1. Cd3Se2Te in P3m1, P3m1 order with 33% unlike pairs: r2SCAN unit-cell parameter a 4.441 Å, c 21.76 Å, density 5.565 g/cm^3, mean NN distance 2.687 Å
2. Mo2WNbS8 in Imm2: r2SCAN+D3(BJ) unit-cell parameter a 3.212 Å, b lattice parameter 24.44 Å, c 5.571 Å, density 5.508 g/cm^3, mean NN distance 2.409 Å, shortest S nearest-neighbour distance 2.399 Å
3. Na6GeS in P-6m2, at 4 GPa: PBEsol unit-cell parameter a 4.854 Å, c 8.528 Å, density 2.316 g/cm^3, mean NN distance 2.796 Å, shortest Na nearest-neighbour distance 2.762 Å, first-shell Na bond distance (max.) 3.179 Å
4. Sb2Te3 in Pnma: PBE+D3(BJ) unit-cell parameter a 12.49 Å, b lattice parameter 4.217 Å, c 12.02 Å, density 6.572 g/cm^3, mean NN distance 2.911 Å, shortest Te nearest-neighbour distance 2.855 Å; vs experiment: Sb2Te3 (rhombohedral, R-3m): density 6.5 g/cm³
5. Zn3HgMgS5 in R3m: PBEsol unit-cell parameter a 3.891 Å, c 48.16 Å, density 4.586 g/cm^3, mean NN distance 2.353 Å
6. alpha-BiLi: PBEsol unit-cell parameter a 3.299 Å, c 4.248 Å, density 7.758 g/cm^3, mean NN distance 3.154 Å; vs experiment: a = 3.361 Å (tetragonally distorted CsCl (AuCu type), CsCl-like cell, one formula unit), density 7.43 g/cm³ (tetragonal, X-ray)
7. NiTbRbS3 in Cmcm: PBE unit-cell parameter a 3.980 Å, b lattice parameter 14.65 Å, c 10.52 Å
8. Sn3Ag5Ni4 in P3m1: PBEsol unit-cell parameter a 4.423 Å, c 11.05 Å, density 10.03 g/cm^3, mean NN distance 2.619 Å, shortest Ag nearest-neighbour distance 2.599 Å, first-shell Ag bond distance (max.) 3.474 Å
9. ordered Na2S0.5Se0.5 in P4/mmm, -2% equibiaxial strain in (001): PBEsol unit-cell parameter a 4.591 Å, c 6.724 Å, density 2.379 g/cm^3, mean NN distance 2.825 Å, shortest Na nearest-neighbour distance 2.815 Å, first-shell Na bond distance (max.) 3.463 Å
10. Co3NiC2 in Pm, +1.2% biaxial strain in the (001) plane: PBEsol unit-cell parameter a 4.344 Å, b lattice parameter 2.876 Å, c 4.311 Å, density 8.002 g/cm^3, mean NN distance 1.872 Å, shortest Ni nearest-neighbour distance 1.913 Å
11. ordered In0.25Al0.75As in Cm: PBEsol unit-cell parameter a 13.55 Å, b lattice parameter 4.087 Å, c 7.076 Å, density 4.265 g/cm^3, mean NN distance 2.473 Å, conventional-cell β 100.0 °
12. ordered Cd0.5Zn0.5Te in P3m1: PBEsol unit-cell parameter a 4.422 Å, c 7.324 Å, density 5.797 g/cm^3, mean NN distance 2.679 Å